Calculated properties

DFT-r2SCAN predicts that K2Na2CeO4 (C2/m) has an electron occupation of the 2p subshell per oxygen atom of 5.0 and a VBM-referenced center of mass of the occupied O 2p partial DOS of -0.88 eV.

r²SCAN+rVV10 gives trigonal Bi2S6Sr5Te2 (P-3m1, #164) an electron occupation of the 6s subshell per bismuth atom of 2.0, a VBM-referenced center of mass of the occupied Bi 6s partial DOS of -10.38 eV, an electron occupation of the 6p subshell per bismuth atom of 2.5, an electron occupation of the 5s subshell per tellurium atom of 1.9, a VBM-referenced center of mass of the occupied Te 5s partial DOS of -10.39 eV and an electron occupation of the 5p subshell per tellurium atom of 4.3.

DFT-r2SCAN gives orthorhombic B2CuHf2 (Cmmm, #65) an electron occupation of the 5d subshell per hafnium atom of 3.1, a normalized first moment of the occupied Hf 5d projected density of states about EF of -2.62 eV, an electron occupation of the 3d subshell per copper atom of 9.6, a normalized first moment of the occupied Cu 3d projected density of states about EF of -3.28 eV, an electron occupation of the 2p subshell per boron atom of 2.6 and a normalized first moment of the occupied B 2p projected density of states about EF of -3.93 eV.

r²SCAN+rVV10 gives monoclinic C5Cl3N2S3 (P2_1/c, #14) an electron occupation of the 3p subshell per chlorine atom of 5.0 and a VBM-referenced center of mass of the occupied Cl 3p partial DOS of -5.02 eV.